Calculated properties

With PBE, we obtain for the (11-20) face of In3NPAs (P3m1, no. 156) (8.1 Å film) an ionisation energy of 5.05 eV.

With SCAN, we obtain for a neutral Te vacancy (site 1 of 2) in Sn2SSeTe2 (P3m1) (24-atom cell) a DOS within ~0.4 eV of E_F of 0.381 states/eV per atom.

Measurements on bulk HgTe (zincblende, F-43m) find a band gap of 0.0 eV (298 K, zero-gap, direct). Calculations on the (10-10) face of wurtzite HgTe (16.0 Å film) with PBE yield a computed bandgap energy of 0.18 eV.

Measurements on bulk Y2O3 (cubic, Ia-3) find a band gap of 5.6 eV. Calculations on the (11-20) face of A-type Y2O3 (P-3m1, no. 164) (7.3 Å film) with PBEsol yield a computed bandgap energy of 2.79 eV.

With revPBE, we obtain for a neutral hafnium vacancy in HfTa2NbC4 (Cmmm, no. 65) (32-atom cell, from the pure elements) (remark: doubtful: it includes the strain energy of another functional's geometry) a ΔE_f of 5.20 eV.

Calculations on the (110) surface of PbSi5 (C2/m) (11.6 Å film) with HSE06 yield a computed bandgap energy of 0.00 eV.

With PET-MAD-S 1.6 (machine-learned potential), we obtain for the (100) face of TaNb3N4 (Imm2, no. 44) (7.3 Å film) a γ_surf of 3.36 J m⁻².

Calculations on the (110) face of rock-salt PbSe (8.8 Å film) with PBE yield a γ_surf of 0.25 J m⁻².

Calculations on the (001) face of PtSiS (P213, no. 198) (5.8 Å film) with PBE yield an electron affinity (EA) of 4.63 eV.

With PBE, we obtain for the (110) surface of NaScPd2 (P4/mmm) (6.8 Å film) a γ_surf of 0.88 J m⁻².

Calculations on Ru2Ni3PtAl6 (Cm, no. 8) with WC yield a DOS within ~0.4 eV of E_F of 0.397 states/eV per atom.

With PBEsol, we obtain for Zr4Si5Ge3 (Cm, no. 8) a Ge–neighbour distance averaged over the 6 closest atoms of 2.674 Å and a Si–neighbour distance averaged over the 6 closest atoms of 2.654 Å.

Calculations on a neutral fluorine interstitial in Si4C3Ge (P-4m2, no. 115) (32-atom cell) with PBEsol yield a DOS within ~0.4 eV of E_F of 0.162 states/eV per atom.

Calculations on Sc2GaN3 (Cmc21, no. 36) with PET-OMat-S (machine-learned potential) yield a volume of 13.0 Å³ per atom.

With r²SCAN, we obtain for a neutral platinum-on-germanium antisite defect in Ti2Pt2GeSi (P-4m2, no. 115) (under -0.75% of biaxial strain in the (001) plane, 48-atom cell) a total magnetic moment per cell of 2 μB and a largest atomic spin magnetic moment of 0.193 μB.

With PBE, we obtain for a sheet of ZnWO4 (C2/c) (3 layers) an electron affinity (EA) of 4.41 eV.